According to r2SCAN+rVV10, the reaction [C4H9S]* + AlHMe2 → Me* + [C4H9S]AlHMe (AlHMe2 = hydridodimethylaluminium) at a full inhibitor layer of butanethiol (bound by BuSH → C4H9S* + ½ H2; 5.6 per nm²) on TiN (100), bare (1.78 nm² supercell) (remark: not checked against measurements; in the adsorbed product the ligand only bridges to the surface; other bonds change too; the reference layer relaxed to a lower form) has a ΔE, separated reactants → adsorbed products of -0.01 eV.

At the rev-vdW-DF2//r2SCAN+rVV10 level, the reaction Hf(NMe2)4 → HfC8H24N4(H)* (in which the surface's O-H bond parts, with what it took from the surface in brackets; Hf(NMe2)4 = tetrakis(dimethylamido)hafnium) at a full inhibitor layer of CF3C2H4SH (bound by CF3C2H4SH + OH* → C3H4SF3* + H2O; 3.3 per nm²) on amorphous HfO2 surface with an OH density of 6.7 nm⁻² (1.19 nm² supercell) (remark: not checked against measurements; from a constrained structure, not a true saddle; one patch of a glass that a learned potential made) shows a ΔE_TS (vs. separated reactants) of -0.31 eV and an E_a from the adsorbed state of 0.38 eV.